Simulation summary

BiMoN<sub>3</sub> (space group Cmcm), -3% biaxial strain in the (001) plane by PET-OMat-S (machine-learned potential) (remark: without LO-TO splitting) => highest phonon wavenumber at q = 0 (without LO–TO splitting) 845 cm-1
BeCd<sub>3</sub>Se<sub>4</sub> (space group I-42m), on the lattice of BeZn3Se4 by r²SCAN (remark: without LO-TO splitting) => highest phonon wavenumber at q = 0 (without LO–TO splitting) 601 cm-1
Au6LiAg (space group Cmmm), -1.5% uniaxial strain along [010] by MACE-MPA-0 (machine-learned potential) (remark: without LO-TO splitting) => highest phonon wavenumber at q = 0 (without LO–TO splitting) 252 cm-1
Mo2InSn3 (space group Fmm2) by PET-OMat-S (machine-learned potential) (remark: without LO-TO splitting) => highest phonon wavenumber at q = 0 (without LO–TO splitting) 214 cm-1